DFT results

Cd<sub>2</sub>NiTeO<sub>6</sub> in P2<sub>1</sub>/c was studied in r2SCAN+U, where its magnetic moment per atom equals 0.00 Bohr magnetons per atom.
CaPt<sub>3</sub>B (calcium platinum boride) in P-6m2 was studied in r2SCAN meta-GGA, where its calculated bandgap equals 0.00 eV.
Within r2SCAN meta-GGA, BaZrSiO<sub>5</sub> in C2/c is found to have a V<sub>zz</sub> at the Ba nucleus of 18.3 ×10²¹ V/m², a quadrupole asymmetry parameter for barium of 0.96, a size of the Ba NMR quadrupolar coupling C<sub>Q</sub> of 105 MHz, a highest ν<sub>NQR</sub>(Ba) of 59.7 MHz, a V<sub>zz</sub> at the Zr nucleus of -20.1 ×10²¹ V/m² and a quadrupole asymmetry parameter for zirconium of 0.56.
KNaCuCl<sub>3</sub> (potassium sodium copper chloride) in Cmcm was studied in r2SCAN meta-GGA, where its effective mass of electrons along the crystallographic a axis equals 0.38 m0, its electron effective mass along c equals 0.45 m0 and its electron effective mass along [010] equals 0.47 m0.